Computed values

Task: estimate the DFT (r2SCAN) result for a neutral carbon vacancy (4-fold site) in Al₃InC₃ (space group P6̄m2, #187) (28-atom simulation cell).
Answer: DOS near EF (about ±0.4 eV) 0.165 states/eV per atom

Q: What does r2SCAN+SOC give for TaW3Si8 (space group P4/mmm)?
A: The DOS near EF (about ±0.4 eV) is 0.208 states/eV per atom.

Task: estimate the PBE+D3(BJ) result for a bismuth substitutional on selenium (site 2 of 6) in Ta₂Se₃Te (space group P3m1, #156) (site fraction 1/18).
Answer: DOS near EF (about ±0.4 eV) 0.587 states/eV per atom

Task: estimate the PW91 result for a scandium substitutional on yttrium (18-fold site) in Ni₄YB (space group P6/mmm, #191) (dopant: Sc, 16.7%).
Answer: DOS near EF (about ±0.4 eV) 0.560 states/eV per atom

Task: estimate the DFT-PBEsol result for a gold substitutional on palladium in CoPdSi₄ (space group P4/mmm, #123) (site fraction 1/4).
Answer: DOS near EF (about ±0.4 eV) 0.236 states/eV per atom

Task: estimate the DFT (r2SCAN) result for neutral gallium on the zirconium site in GaZr₂ (space group I4/mcm, #140) (24-atom simulation cell).
Answer: DOS near EF (about ±0.4 eV) 0.866 states/eV per atom

Task: estimate the DFT (r2SCAN) result for Sb substituting for Pb (next to 13 Li and 1 Pb) in Li7Pb2 (space group Cmmm) (1 in 8).
Answer: DOS near EF (about ±0.4 eV) 0.210 states/eV per atom

Task: estimate the DFT-PBEsol result for a gallium substitutional on carbon (site 2 of 4) in SnGe₇C₄ (space group Cm, #8) (dopant: Ga, 12.5%).
Answer: DOS near EF (about ±0.4 eV) 0.135 states/eV per atom